Computed values

We ran DFT (PBE) on trigonal ordered In0.5Al0.5P0.5As0.5 in P3m1 and found that its Hill shear modulus is 33.38 GPa, its Hill-averaged Young's modulus is 85.03 GPa, its stiffness matrix element C11 is 109.4 GPa, its stiffness matrix element C12 is 42.50 GPa, its stiffness matrix element C13 is 31.86 GPa and its stiffness matrix element C33 is 132.4 GPa.
When tetragonal ordered Cs0.5Li0.5Br0.75Cl0.25 in P4mm is calculated with DFT (r2SCAN), the Hill shear modulus is 7.12 GPa, the Hill-averaged Young's modulus is 18.75 GPa, the highest zone-center phonon frequency of the computed cell is 379.4 cm-1, the ΔE_mix vs. P4/nmm CsLiBr2 and P4/nmm CsLiCl2 is 8.477 meV/atom and the polycrystalline Poisson's ratio ν (Hill average) is 0.316.
When Zn4TeSeS2 in P-42m is calculated with Stillinger-Weber (force field), the Hill shear modulus is 34.64 GPa, the Hill-averaged Young's modulus is 91.02 GPa, the highest zone-center phonon frequency of the computed cell is 429.5 cm-1, the ΔE_mix vs. P-43m Zn4Te3Se and P-43m Zn4SeS3 is 27.70 meV/atom, the polycrystalline Poisson's ratio ν (Hill average) is 0.314 and the polycrystalline longitudinal elastic wave velocity vl is 5.137 km s⁻¹.
We ran MACE-MPA-0 (machine-learned potential) on SnSiO4 in C2 and found that its Hill shear modulus is 15.86 GPa and its Hill-averaged Young's modulus is 38.12 GPa.